First-principles data

Calculations on a (110)-oriented surface of SrScCuSeTe2 (#63) (11.9 Å film) with rev-vdW-DF2 yield an electron affinity of 4.0 eV.